Calculated properties

Within CAM-B3LYP, silver carbonate (Ag2CO3) in P21/m, no. 11 (remark: doubtful: it relaxed to a cell whose proportions differ from the given one's by over 8%) is found to have a minimum optical phonon frequency ω_min at the Γ point (imaginary modes negative) of 21.53 cm^-1.

Al3InN2P2 in Cm, no. 8 was studied in DFT-PBEsol, where its bulk modulus B equals 104 GPa.

TaTl2KO4 in Cm, no. 8 (-1.5% isotropic strain within the (001) plane) was studied in DFT-PBEsol (remark: without LO-TO splitting), where its top zone-centre optical mode equals 837 cm^-1.

Zn5S2SeTe2 in I-4m2, no. 119 was studied in DFT (r2SCAN), where its volume per atom equals 23.6 Å3/atom.